Calculated properties

Crystal	Symmetry	System	Theory	Remark	Result
(-111)-oriented hydroxylated monoclinic ZrO2 with 4.5 bridging OH per nm²	-	recoil ejection of Zr from the surface, primary knock-on atom Zr, 2.05 Å deeper than the outermost atom, 6 Zr–O bonds to the slab, directed along the normal toward vacuum, 1.33 nm² cell, 0 K	r2SCAN+rVV10 on r2SCAN geometries	not checked against measurements; the free atom's calculated spin isn't the real one's	frozen-geometry removal energy E_rem of neutral Zr 23.78 eV
w-AlN	-	C_N–Ca_Al, charge +4, C1 symmetry, local vibrational mode: the only one, mainly a stretch of N-C	HSE06 at r2SCAN's lattice	-	wave number within the harmonic approximation 2233 cm-1
TS of the protolysis Ta(NH2)I4(g) + NH3(g) → Ta(NH2)2I3(g) + HI(g)	-	step 2 of the 2-step path with 2S+1 = 1	ωB97X-D3(BJ)	-	imaginary frequency magnitude 618 cm-1; q_Hirshfeld (first reactant fragment) -0.05 e
monoclinic HfO2	P2_1/c	Zr_Hf–O_i, charge +1, spin 1/2, about C1 symmetry, nucleus: O with 1 O at 1.37 Å, 2 Hf at 2.17 to 2.34 Å and 1 Zr at 2.29 Å, 1.37 Å from the atom with the most spin	DD-PBE0 on HSE06 geometries	this charge is never the stable one	isotropic ¹⁷O hyperfine constant A_iso -16.9 MHz; ¹⁷O dipolar hyperfine coupling T (A∥ = a_iso + 2T) -29.5 MHz; e²qQ/h for ¹⁷O -15.6 MHz; net spin within the atom's Voronoi cell 0.144 electrons
the reaction N2H4* → 2 NH2* on Mo(321) precovered with 2.7 CH2CHCH2 per nm²	-	1.11 nm² cell	optB88-vdW//rev-vdW-DF2	the same calculation in rev-vdW-DF2 missed its lab check on clean surfaces' barriers	transition-state energy relative to the separately adsorbed products 3.38 eV; change in transition-state energy from the clean surface, with both energies relative to the gas 0.50 eV
amorphous multicomponent oxide with In, Ga and Zn cations in a mole ratio of 1:3:2	-	In atom (bonded to 5 O; 3.70 Å from the defect) at interstitial H (charge +1; as a hydroxyl; nearest metals Ga at 2.5 Å, Ga at 2.5 Å, Ga at 3.3 Å, Zn at 3.4 Å and Ga at 3.5 Å)	r²SCAN	such values missed their lab check, which had only other elements; a learned potential made the glass	¹¹⁵In C_Q -304 MHz; ηQ 0.76
I-adsorbed Si(100) (θ = 5.1 I/nm², clean starting surface: p(2×2), buckled dimers)	-	removal of one surface atom as SiI2(g), cell area 1.18 nm²	HSE06//r2SCAN+rVV10	not checked against measurements; an upper bound	energy required for removal at the least strongly held site found, any ligands being taken from the surface 4.94 eV
an N vacancy near the interface of pseudomorphic Al0.25Ga0.75N on GaN(0001)	-	1.0 Å into the Al0.25Ga0.75N from interface 1, the Ga face, (0001), of GaN against Al0.25Ga0.75N	TASK	one site in one model; one charge is only metastable; the same calculation in HSE06 missed its lab check	energy of the +2/+1 transition level relative to the valence-band edge of GaN -0.09 eV
amorphous In-Ga-Zn oxide (In:Ga:Zn = 10:1:1)	-	Ga atom (neighbours O at 1.81, 1.81, 1.91 and 2.00 Å; nearest metal In at 2.85 Å; 2.14 Å from the defect) at an O vacancy (charge +2; the missing O was bonded to 2 In and 1 Ga; nearest metals Ga at 2.1 Å, In at 2.4 Å, In at 2.4 Å, Zn at 2.9 Å and In at 3.5 Å)	r2SCAN ΔSCF	not checked against measurements; a learned potential made the glass; without the cell's charged background, about 0.2 eV higher per unit of positive charge	Ga 2p core-level binding energy shift relative to the Ga average in the defect-free film 0.36 eV
amorphous In-Ga oxide (In:Ga = 2:1)	-	Ga atom (neighbours O at 1.81, 1.84 and 1.90 Å; H at 1.66 Å; nearest metal In at 3.06 Å; 1.66 Å from the defect) at an O vacancy holding two H (charge +2; as one H on metal and a hydroxyl; the missing O was bonded to 2 In and 2 Ga; nearest metals Ga at 1.9 Å, In at 2.2 Å, In at 2.3 Å, Ga at 3.3 Å and Ga at 3.5 Å)	r²SCAN	not checked against measurements; a learned potential made the glass; without the cell's charged background, about 0.2 eV higher per unit of positive charge; with the core hole its sign may differ	initial-state ΔBE(Ga 1s) vs. the Ga mean in the defect-free film 0.42 eV; initial-state Ga 1s core-level shift (CLS) from the same atom's binding energy in the pristine structure 0.47 eV
the gas-phase insertion SiHCl3 + SiHCl → SiH2ClSiCl3	-	-	ωB97X-D3(BJ)	-	molar reaction entropy ΔrS at T = 298 K and p = 1 bar -160.0 J/(mol K); ΣZPE(products) − ΣZPE(reactants) 8.6 kJ/mol
gaseous SiH2(PMe3)	-	name: dihydrido(trimethylphosphine)silicon	binary-encounter-Bethe (BEB) theory on G0W0 levels//ωB97X-D3(BJ)	not checked against measurements	total electron impact ionisation cross-section at 50 eV 18.3 Å²; total electron impact ionisation cross-section at 70 eV 18.5 Å²; total electron impact ionisation cross-section at 100 eV 17.3 Å²; total electron impact ionisation cross-section at 200 eV 13.0 Å²; total electron impact ionisation cross-section at 500 eV 7.30 Å²; total electron impact ionisation cross-section at 1000 eV 4.35 Å²
initially adsorbate-free Cu(111) slab with Br added at an areal density of 4.6 nm⁻²	-	recoil ejection of CuBr from the surface, kick along the outward normal to the group CuBr as a whole with ligands that it shared with its neighbours, which has 9 Cu-Cu and 2 Br-Cu bonds to the surface and whose Cu lies 2.02 Å below the highest atom, 0.66 nm² cell at 0 K	PBEsol on r2SCAN geometries	the same calculation in r2SCAN missed its lab check on differences between elements' cohesive energies	energy cost of removing a neutral CuBr group with both fragment and surface held rigid 5.06 eV
antiferrodistortive O3SrTi	-	Tc_Ti defect, charge +3, atom: O with 1 Tc at 1.86 Å, 1 Ti at 2.16 Å and 4 Sr at 2.75 to 2.90 Å, 1.9 Å from the defect	HSE06 ΔSCF on r2SCAN geometries	such values missed their lab check	ΔEB(O 1s) relative to the same site in the perfect lattice 0.82 eV; O 1s BE shift referenced to the mean over O sites in the pristine host 0.83 eV
indium zinc oxide (amorphous, 5 In per 1 Zn)	-	nearest metal to an H on metal at an O vacancy holding two H (charge +2)	LAK ΔSCF on r2SCAN geometries	not checked against measurements; a learned potential made the glass; without the cell's charged background, about 0.2 eV higher per unit of positive charge; some sites include a lasting rearrangement of the glass	In 3d BE shift vs. the defect-free film's In mean (average of 4 In sites) 0.39 eV; minimum In 3d core-level binding-energy shift over 4 In sites (relative to the In mean in the defect-free film) 0.10 eV; In 3d core-level shift (CLS) from the mean In 3d BE of the defect-free film, maximum across the 4 sites that are In 0.63 eV
cubic O3Y2	-	Ge_Y defect, charge 0, spin 1/2, on the Y site with 6 O at a mean 2.28 Å, about C3 symmetry, nucleus: Ge with 3 O at 1.89 Å, part of the defect and with the most spin	DD-PBE0 on HSE06 geometries	this charge is never the stable one	nuclear quadrupole coupling constant CQ of ⁷³Ge 5.64 MHz; net spin within the atom's Voronoi cell 0.476 electrons
RuCp2 adsorbed on fluorinated bixbyite In2O3(111), with 10.1 F per nm²	-	associative (non-dissociative) adsorption at 0.56 nm⁻²	HSE06-D3//r2SCAN+rVV10	not checked against measurements; the gap nearly closes, so it's sensitive to the cell and method; one of several forms of this termination	electronic adsorption energy ΔE_ads, exothermic negative -0.87 eV
bare Co(0001)	-	Si atom (bonded to 3 H and N, and to 3 Co of the surface; one of 2 alike) of intact adsorbed trisilylamine, coverage 1.19 per nm²	r2SCAN+rVV10	at best metastable, as a reacted form is lower	Si-H bond length (min) 1.49 Å; longest Si–H bond length 1.71 Å; bond length d(Si-N) 1.79 Å; shortest Si–Co bond length to the surface 2.29 Å; d_max(Si–Co_surf) 2.64 Å; height above the topmost non-hydrogen atom of the adsorbate-free surface 1.9 Å
the reaction AlCl2* + CuI* → AlCl2I* + Cu* on Al/Cu-terminated θ-CuAl2(101)	-	-	optB88-vdW//rev-vdW-DF2	the same calculation in rev-vdW-DF2 missed its lab check; the saddle is only one stage's, and another may be higher; DFT didn't follow the whole path	energy barrier measured from the isolated adsorbed reactants 0.12 eV
ZrSi2 (zirconium silicide)	Cmcm	C49 phase (c < a < b setting), (010)[001] shear, remaining stress components relaxed to zero	r²SCAN	-	deformation energy (1.4% strain in shear) 1.1 meV per atom; deformation energy (3.5% strain in shear) 7.0 meV per atom; deformation energy (7% strain in shear) 28.0 meV per atom; deformation energy (10.5% strain in shear) 62.3 meV per atom; deformation energy (14% strain in shear) 108.4 meV per atom; deformation energy (15.8% strain in shear) 134.8 meV per atom
the gas-phase reaction Cr(CO)5(NMe3) → Cr(CO)5 + NMe3	-	-	PBE0-D3(BJ)	this method missed its lab check	ΔS of reaction at T = 298 K and p = 1 bar 162 J/(mol K)
hydroxylated α-Al2O3(0001) with a bridging OH density of 15.3 nm⁻²	-	band of the bend of OH bonded to two Al (the 3rd highest in wavenumber of 7 such; one mode per cell) at the reacting site before the step O-H* + (O)2MoF4* → (O)3MoF3* + HF (earlier: MoF6 binds at O-H and loses F as HF, then the grafted group loses F as HF to another O-H), simulation cell of 1.4 nm²	GGA-PBEsol	such values missed their lab check in r2SCAN+rVV10	wave number (harmonic) 871 cm-1
α-cristobalite SiO2(101) with 4.9 single silanols per nm²	-	band of the rock of CH3 bonded to Si (the highest in wavenumber of 3 such; 3 modes per cell) at the reacting site before the step O-SiMe3* + Al2Me6 → O-Al2Me5* + SiMe4 (earlier: SiMe3(NMe2) binds at O-H and loses NMe2 as HNMe2), 1.6 nm² cell	GGA-PBEsol	not checked against measurements	out-of-plane IR intensity per cell 32 km/mol
gas-phase abstraction by H from Sb(N(CH3)2)3, giving Sb(CH3NCH2)(N(CH3)2)2 + H2	-	-	transition-state theory with Eckart tunneling on ωB97M-V//ωB97X-D3(BJ)	-	decadic logarithm of the reaction rate constant in cm³ per molecule per second at 100 °C in the high-pressure limit -12.0; decadic logarithm of the reaction rate constant in cm³ per molecule per second at 200 °C in the high-pressure limit -11.7; decadic logarithm of the reaction rate constant in cm³ per molecule per second at 300 °C in the high-pressure limit -11.5; decadic logarithm of the reaction rate constant in cm³ per molecule per second at 400 °C in the high-pressure limit -11.3
YAG (Al5O12Y3)	Ia-3d	P_O defect	r²SCAN	-	r_min(P–O), charge state q = +7 1.51 Å; displacement of P from the lattice site in charge state +7 1.53 Å
heavily doped AlAs (F-43m) with 1.56% substitution of Al by Zn ([Zn] = 3.4×10²⁰ cm⁻³)	-	periodic neutral impurities, r2SCAN lattice of the undoped host, spin-orbit coupling neglected	TASK on r2SCAN geometries	not checked against measurements	Fermi level depth below the valence band maximum (undoped host, rigid-band approximation, same hole concentration) 0.091 eV; DOS at the Fermi level in the rigid-band approximation (undoped host, same hole density) 5.6e+21 per eV per cm³
indium gallium oxide (amorphous, 1 In per 2 Ga)	-	Ga atom (bonded to 5 O; to 4 O without the defect; 3.94 Å from the defect) at an O vacancy holding one H (charge +1; as H on metal; the missing O was bonded to 2 In and 2 Ga; nearest metals Ga at 1.9 Å, In at 2.1 Å, In at 2.3 Å, Ga at 2.5 Å and Ga at 3.7 Å)	r²SCAN	such values missed their lab check; a learned potential made the glass; the structure isn't a minimum in HSE06	⁷¹Ga C_Q -22.2 MHz; ηQ 0.50
MgO (magnesium oxide)	Fm-3m	Mn_Mg defect, net spin moment: 4 μB for charge +1, 5 μB for charge 0	DD-r2SCAN	-	trap level Et − Ev (+1/0) 3.38 eV; trap depth Ec − Et (+1/0) 5.24 eV
alpha-quartz GeO2	-	B_Ge defect, net spin moment: 2 μB for charge +1, 1 μB for charge 0, metastable defect configuration for charge +1	DD-r2SCAN	the same atoms are lower as another defect; such values missed their lab check	emission linewidth at 0 K for electron capture by the +1 charge state 0.66 eV
adsorbate-free rutile-type SnO2(110)	-	ordered monolayer of the carboxylic acid C12H24O2 (R-COOH → RCOO* + H*, R = undecyl, H* on a surface anion)	optB88-vdW on rev-vdW-DF2 geometries	not checked against measurements; sensitive to the slab's thickness; a small difference, which magnifies errors	differential reaction energy per molecule from 2.33 to 3.11 molecules/nm² (negative = favorable) -3.0 eV
Ta	Im-3m	random substitution of tantalum by germanium, c = 12.0/100 per lattice site	GGA-PBEsol	-	minimum Ge–Ge nearest-neighbor distance 2.74 Å; d_min(Ge–Ta) 2.64 Å; minimum Ta–Ta nearest-neighbor distance 2.69 Å
V_O + H near the HfO2/Si(001) interface	-	a-HfO2, 2.7 Å from interface 1 = upper Si(001) surface in contact with HfO2	r²SCAN	one site in one model; a nearby site is lower; a lower state of another sort isn't counted; a lower structure may be missing; the passivant doesn't stay bonded at the defect; includes a wider rearrangement of the stack; its depth differs with its charge; not checked against measurements	energy required to remove H as a free atom with EF at the top of the Si valence band 2.61 eV